Simulation summary

ZnO(0001) (wurtzite, hydroxylated, 5.6 bridging OH/nm²), C atom (bonded to H and 2 C, and to Zn of the surface) of intact adsorbed acetylacetone (enol), adsorbed at a surface density of 0.92 × 10¹⁴ per cm²; r2SCAN ΔSCF on r2SCAN+rVV10 geometries (remark: not checked against measurements; the slab has an unscreened polarization field; at best metastable, as a reacted form is lower; a bond of the surface opens); shift in carbon 1s binding energy from that of carbon bonded to hydrogen and 2 carbon atoms in acetylacetone vapour: -2.90 eV; initial-state part of the C 1s shift (relative to C bonded to H and 2 C in gaseous Hacac): -1.31 eV; final-state (screening) part of the C 1s shift (relative to C bonded to H and 2 C in gaseous Hacac): -1.59 eV
gallium monophosphide (GaP), Ge incorporated on the P sublattice, charge 0, spin 1/2, about C1 symmetry, nucleus: P with 4 Ga at 2.36 to 2.38 Å, 3.89 Å from the atom with the most spin; HSE06 (remark: sensitive to the k-mesh; the isotropic part lacks core polarization); eigenvalue of A(³¹P) closest to zero: 3.44 MHz; intermediate-magnitude principal value of the ³¹P hyperfine tensor: 5.55 MHz; largest-magnitude principal value of the ³¹P hyperfine tensor: 73.1 MHz
beta-gallium sesquioxide (#12), complex of an interstitial H atom and C incorporated on the O sublattice, O site with Ga coordination number 3 and average bond distance 1.91 Å, supercell moment 0 μB for charge +1, 1 μB for charge 0, metastable atomic arrangement for charge +1; DD-r2SCAN (remark: a lower electronic state was found; one charge is never the lowest (negative U); one vibration describes it poorly; such values missed their lab check); Huang–Rhys factor for lattice relaxation after the charge-state change 0 → +1, evaluated in charge state +1: 32; effective harmonic phonon energy of the q = +1 potential energy curve in the +1/0 configuration coordinate diagram: 80 meV; effective harmonic phonon energy of the q = 0 potential energy curve in the +1/0 configuration coordinate diagram: 61 meV
Ru (P63/mmc), cleavage through a sheet of Ga on Ru sites in the (0001) plane, 3.95 Ga per nm² or 1 per 4 primitive cells of the plane, neutral cell, cut between atomic planes 2.13 Å apart; r2SCAN+rVV10 on r2SCAN geometries (remark: the same calculation in r2SCAN missed its lab check; r2SCAN probably overstates the clean faces' magnetism); change in relaxed work of separation per Ga atom (bulk-to-surface segregation energy, negative if embrittling): -1.37 eV; relative change in relaxed W_sep vs. the pure crystal: -13.3 %